Q: What does r²SCAN-L give for HfPt8 in I4/mmm?
A: The computed VBM–CBM gap is 0.00 eV.

Q: What does HSE06+D3 give for 2H-SnS2 in P-3m1 (-1.6% biaxial strain in the (10-10) plane)?
A: The computed VBM–CBM gap is 2.35 eV.
Measurements on unstrained SnS2 (CdI2 type, P-3m1) find a band gap of 2.22 eV (single crystal, 300 K, indirect, allowed transitions, optical absorption).

Task: estimate the MS0 result for Al₃B₂As₅ in R3m (-2.4% (10-10) biaxial strain).
Answer: computed VBM–CBM gap 0.84 eV

Task: estimate the PBEsol result for In₂Ga₃As₄Bi in I-4m2.
Answer: E_f -0.15 eV per atom

Q: What does PBEsol give for TiHf₂N in P6₃/mmc?
A: The electronic density of states near the Fermi level (within about 0.2 eV) is 0.910 states/eV per atom, the polycrystalline shear modulus in the Voigt-Reuss-Hill approximation is 85.48 GPa, the aggregate Young's modulus Y (VRH) is 216.8 GPa, the elastic tensor component C11 is 290.3 GPa, the elastic tensor component C12 is 115.5 GPa and the elastic tensor component C13 is 72.77 GPa.

Task: estimate the HSE06 result for BiCa₄S₂I in I4/mmm.
Answer: volume per atom 29.0 Å³ per atom

Task: estimate the r²SCAN+D3(BJ)-ATM result for ZrNaRb₂OF₅ in I4mm.
Answer: computed min. direct gap 5.686 eV

Q: What does PBEsol give for ordered Mg₀.₂₅Zn₀.₇₅S₀.₅Se₀.₅ in R3m (+0.5% uniaxial deformation along [0001])?
A: The total (electronic + ionic) dielectric constant is 9.1.

Q: What does PBEsol give for Au₂BaGeSe₄ in I222?
A: The incompressibility is 33 GPa.

Task: estimate the r2SCAN result for half-Heusler NiZrGe in F-43m (+3% (001) biaxial strain, out-of-plane dimension fixed).
Answer: E_strain 30.40 meV/atom and direction-averaged in-plane stress σip (positive for tension) 9.153 GPa

Q: What does r²SCAN+D3(BJ) give for ordered AuBr₀.₅I₀.₅ in P-42₁m ([110] axis strained by +1%, remaining dimensions unchanged)?
A: The frequency of the lowest Γ-point optical mode (negative values denote imaginary frequencies) is 18.79 1/cm.

Task: estimate the r2SCAN result for SnSi2Ge3 in Cm (+1% biaxial strain in the (001) plane).
Answer: unit-cell edge length a 13.57 Å, unit-cell edge length b 4.092 Å, lattice constant c 5.716 Å, mass per unit volume 4.546 g/cm^3, avg. NN distance rNN 2.440 Å and min. Sn–1NN distance 2.605 Å

Task: estimate the MACE-MPA-0 (machine-learned potential) result for NiPt3 in Pmmm (on the lattice of NiCu3).
Answer: frequency of the lowest Γ-point optical mode (negative values denote imaginary frequencies) 124.7 1/cm

Task: estimate the HSE06 result for Mn₂CaP₂ in P-3m1 (+0.75% uniaxial deformation along [0001]) (remark: doubtful).
Answer: E_strain 0.313 meV/atom and σ_uniaxial (tensile > 0) 0.705 GPa

Q: What does LDA give for ordered Ba₀.₅Sr₀.₅CuGa in P-3m1 (keeping the BaSrPd₂Ga₂ lattice) (remark: doubtful: it relaxed to a cell whose proportions differ from the given one's by over 8%)?
A: The electronic density of states near the Fermi level (within about 0.2 eV) is 0.828 states/eV per atom.

Task: estimate the v2-sregTM result for NiV₂ in P-3m1.
Answer: electronic density of states near the Fermi level (within about 0.2 eV) 1.481 states/eV per atom

Q: What does r2SCAN give for Ga₂Ca₃P₄ in C2/c (remark: without LO-TO splitting)?
A: The top zone-centre optical mode is 377 1/cm.

Task: estimate the PET-OMat-S (machine-learned potential) result for ZrCo₂Ge₂ in I4/mmm.
Answer: frequency of the lowest Γ-point optical mode (negative values denote imaginary frequencies) 125.9 1/cm

Q: What does MACE-MPA-0 (machine-learned potential) give for Nb4Ni4Si3Ge in I4mm?
A: The E_f is -0.67 eV per atom.

Task: estimate the r2SCAN result for ordered La₂Ti₂Si₀.₅Ge₀.₅O₉ in Cm (remark: doubtful: the cell and its end members may not have kept one structure).
Answer: mixing energy relative to La₂Ti₂SiO₉ and La₂Ti₂GeO₉ in the C2/m structure -0.633 meV/atom

Q: What does r2SCAN give for Ga₂PtRh₃ in P2/m (+3% (001) biaxial strain, out-of-plane dimension fixed)?
A: The avg. NN distance rNN is 2.594 Å, the min. Pt–1NN distance is 2.661 Å and the maximum first-shell Pt–neighbour separation r_max is 2.937 Å.

Task: estimate the LDA result for Al₂In₃NSb₄ in R3m (remark: doubtful: it includes the strain energy of another functional's geometry).
Answer: E_f 0.00 eV per atom

Q: What does r²SCAN+D3(BJ) give for La4TeSe3Cl4 in Fmm2?
A: The effective mass of electrons is 1.72 m₀.

Task: estimate the LDA result for PbAg₂Se₂Te in Cmc2₁.
Answer: electronic density of states near the Fermi level (within about 0.4 eV) 0.428 states/eV per atom

Task: estimate the HSE06 result for K₃HF₂ in P-3m1 (remark: doubtful).
Answer: hole eff. mass (directional harmonic avg.) 3.837 m₀

Q: What does HSE06 give for MgTi₂Hf in P4/mmm?
A: The volume per atom is 19.0 Å³ per atom.

Task: estimate the HSE06 result for AlGa₄As₃N₂ in C2 (under 16 GPa).
Answer: computed VBM–CBM gap 1.49 eV

Task: estimate the r2SCAN result for Hg₂Cd₄S₃TeSe₂ in Cm (-2.4% (001) biaxial strain).
Answer: E_strain 8.464 meV/atom and direction-averaged in-plane stress σip (positive for tension) -2.021 GPa

Task: estimate the EAM (force field) result for L12 Al₃Ti in Pm-3m (+1% (001) biaxial strain, out-of-plane dimension fixed).
Answer: frequency of the lowest Γ-point optical mode (negative values denote imaginary frequencies) 216.3 1/cm

Q: What does PBEsol give for ErRbTe₂ in R-3m (keeping the KErTe₂ lattice)?
A: The magnetic moment is 0.70 μB/atom.

Task: estimate the r²SCAN+D3(BJ)-ATM result for SrRuO3 in Imma.
Answer: magnetic moment 0.40 μB/atom
As measured, SrRuO3 (Pnma) has a saturation moment per atom of 0.32 μB.

Task: estimate the WC result for Ti3GaC in Pm-3m.
Answer: computed VBM–CBM gap 0.00 eV